compound & case & functional & remark & core-level Zn 2p binding-energy shift (relative to its element's mean in the defect-free film) [eV] \\
\hline
gallium zinc oxide (amorphous, 1 Ga per 2 Zn) & Zn atom (neighbours O at 1.86, 1.90, 2.02 and 2.13 Å; nearest metal Zn at 2.91 Å), sample 3, generated by quenching, no defect introduced & LAK ΔSCF on r2SCAN geometries & not checked against measurements; a learned potential made the glass & -0.58 \\
amorphous In-Ga-Zn oxide (In:Ga:Zn = 3:1:1) & Zn atom (neighbours O at 1.89, 1.96 and 2.05 Å; H at 1.61 Å; nearest metal In at 2.93 Å; 1.61 Å from the defect) at interstitial H (charge -1; as H on metal; nearest metals Zn at 1.6 Å, In at 1.9 Å, In at 3.0 Å, In at 3.4 Å and In at 3.5 Å) & r2SCAN ΔSCF & not checked against measurements; a learned potential made the glass; usually not the lowest form at this charge; without the cell's charged background, about 0.2 eV higher per unit of positive charge & 0.07 \\
amorphous In-Zn oxide (In:Zn = 1:3) & Zn atom (neighbours O at 1.86, 1.93, 2.01 and 2.48 Å; nearest metal Zn at 2.79 Å), defect-free, quenched sample 7 & LAK ΔSCF on r2SCAN geometries & not checked against measurements; a learned potential made the glass & 0.62 \\
amorphous In-Ga-Zn-O (In:Ga:Zn = 5:1:6) & Zn atom (with a share of the trapped electrons; neighbours O at 1.95, 1.97 and 2.12 Å; nearest metal Zn at 2.60 Å; 1.74 Å from the defect) at an O vacancy (charge 0; the missing O was bonded to 4 Zn; nearest metals Zn at 1.5 Å, Zn at 1.6 Å, Zn at 1.7 Å, Zn at 2.9 Å and Zn at 3.2 Å) & HSE06 ΔSCF on r2SCAN geometries & not checked against measurements; a learned potential made the glass & -0.31 \\
gallium zinc oxide (amorphous, 1 Ga per 5 Zn) & Zn atom (neighbours O at 1.83, 1.95 and 1.95 Å; nearest metal Zn at 2.76 Å; 3.89 Å from the defect) at an O vacancy (charge +2; the missing O was bonded to 2 Ga and 1 Zn; nearest metals Zn at 2.3 Å, Ga at 2.9 Å, Ga at 2.9 Å, Zn at 3.0 Å and Zn at 3.2 Å) & r2SCAN ΔSCF & not checked against measurements; a learned potential made the glass; includes a lasting rearrangement of the glass; without the cell's charged background, about 0.2 eV higher per unit of positive charge & 0.67 \\
indium zinc oxide (amorphous, 1 In per 5 Zn) & Zn atom (neighbours O at 1.94, 1.95, 1.98 and 2.08 Å; nearest metal Zn at 2.69 Å), sample 3, generated by quenching, no defect introduced & r2SCAN ΔSCF & not checked against measurements; a learned potential made the glass & 0.14 \\
amorphous In-Ga-Zn-O (In:Ga:Zn = 2:1:3) & Zn atom (with a share of the trapped electrons; neighbours O at 2.02, 2.08 and 2.10 Å; nearest metal Zn at 2.43 Å; 1.63 Å from the defect) at an O vacancy (charge 0; the missing O was bonded to 1 In, 1 Ga and 2 Zn; nearest metals Zn at 1.6 Å, Zn at 1.6 Å, In at 2.0 Å, Ga at 2.3 Å and Zn at 3.3 Å) & HSE06 ΔSCF on r2SCAN geometries & not checked against measurements; a learned potential made the glass & -0.05 \\
amorphous In-Ga-Zn-O (In:Ga:Zn = 1:1:4) & Zn atom (neighbours O at 1.89, 1.95, 2.09 and 2.14 Å; nearest metal Zn at 2.73 Å), sample 5, generated by quenching, no defect introduced & r2SCAN ΔSCF & not checked against measurements; a learned potential made the glass & 0.29 \\
InGaZnO$_4$ (amorphous) & Zn atom (with a share of the trapped electrons; neighbours O at 1.99, 2.00 and 2.02 Å; nearest metal Ga at 2.44 Å; 1.86 Å from the defect) at an O vacancy with one H 3.4 Å away (charge -1; as H on metal; the missing O was bonded to 3 In and 1 Ga; the metals nearest to the vacant site are Ga at 1.5 Å, Zn at 1.9 Å, Ga at 2.2 Å, Zn at 3.2 Å and Ga at 3.3 Å) & HSE06 ΔSCF on r2SCAN geometries & not checked against measurements; a learned potential made the glass; metals trap two of the electrons, and in HSE06 such forms are almost never as stable as charge +1; without the cell's charged background, about 0.2 eV higher per unit of positive charge & -0.47 \\